formula; space group; case; theory; remark; calculated minimum direct energy gap [eV]
triclinic AsCuO2; P-1; ultrathin sheet, 1 monolayer; sX-LDA; -; 3.397
cubic F6KRb2Rh; Fm-3m; (110) facet, slab thickness = 9.4 Å; HSE; -; 4.269
CsAgBr2; P4/nmm; -; GW (G₀W₀@PBEsol); -; 3.756
ZrSnTe4; Cmc21; sheet, 2 layers; r²SCAN+rVV10; -; 0.660
tetragonal Ag2Br2Cl3Cs3; I4/mmm; (100) facet, slab thickness = 5.1 Å; HISS; -; 4.751
monoclinic Bi2SSb4Te8; Cm; ultrathin sheet, 1 monolayer; HSEsol+SOC; -; 0.748
MgPb2Se3; P-3m1; (10-10) surface, 7.2 Å film; GW (G₀W₀@r²SCAN); -; 2.133
monoclinic Pt3S8Sn; P2/m; ultrathin sheet, 3-layer; rVV10; -; 1.164
Pb5S4Te; Immm; (010) surface, 12.1 Å film; r²SCAN; -; 1.447
tetragonal AgCl7Cs2; I4/mmm; (010) facet, slab thickness = 3.8 Å; HSE; -; 1.555
YInO3; Pnma; (100) surface, 5.8 Å film; r²SCAN; -; 2.372
monoclinic Al2Ga3InN6; C2; -; HSE; -; 3.092
tetragonal Br2Cl4Cs2Te; I4/mmm; (100) facet, slab thickness = 11.3 Å; HISS; -; 3.603
tetragonal zirconium germanate; I4_1/amd; -; HSE; -; 6.367
CaSb2F12; C2; -; HSEsol; -; 7.274
MgPb4Se5; C2/m; (010) surface, 8.4 Å film; WC; -; 1.539
orthorhombic strontium carbonate; Ama2; (110) facet, slab thickness = 5.4 Å; HISS; -; 5.938
tetragonal CeCoGeH; P4/nmm; (101) facet, slab thickness = 10.4 Å; r²SCAN; doubtful: the gap is so narrow that the bands may be crossed or inverted; 0.076
Sr2SeBr2; R-3m; -; HSE06+D3; -; 4.694
ullmannite-type IrSbSe; -; (001) facet, slab thickness = 12.4 Å; HSE12; -; 1.203
hexagonal AcAt3; P6_3/m; (0001) facet, slab thickness = 9.8 Å; sX-LDA; -; 3.312
orthorhombic CdN2Si; Pna2_1; (010) facet, slab thickness = 16.7 Å; HISS; -; 3.705
monoclinic Rb2Se4Sn2Sr; C2/m; (010) facet, slab thickness = 8.4 Å; HSE; -; 1.873
monoclinic AuSbSe3Sr; P2_1/m; (010) facet, slab thickness = 6.0 Å; HSE; -; 1.492
trigonal AgSe2Y; P-3m1; (11-20) facet, slab thickness = 16.1 Å; HISS; -; 2.750
SnGe3S2Se2; R3m; (11-20) surface, 9.8 Å film; HSEsol; doubtful; 1.049
monoclinic BiSb5SeTe8; Cm; ultrathin sheet, 2-layer; HSE06+D3; -; 0.798
orthorhombic AlN2Y; Pna2_1; (010) facet, slab thickness = 3.5 Å; sX-LDA; -; 2.127
rhombohedral Cd3S3TeZn; R3m; (11-20) facet, slab thickness = 4.1 Å; HSE; -; 1.709
GaAl4PSb4; Imm2; -; HSE; -; 1.145
AlP3; -; (10-11) slab, about 10 Å thick, with gallium in place of the outermost aluminum; HSE; -; 1.373
NaYTl2Cl6; R-3; (10-10) surface, 8.7 Å film; HSE; -; 4.852